Computed values

1. MgFeAlO₄ (space group P4₁22): r²SCAN+U Vzz(Al) 0.22 ×10²¹ V/m², quadrupole asymmetry parameter for aluminum 0.16, magnitude of e²qQ/h at the Al site 0.763 MHz, highest Al NQR frequency 0.228 MHz
2. V₃W (space group Cmcm): r²SCAN orbital-resolved DOS at EF for V 3d (eV⁻¹ per V atom) 1.10, orbital-resolved DOS at EF for W 5d (eV⁻¹ per W atom) 0.41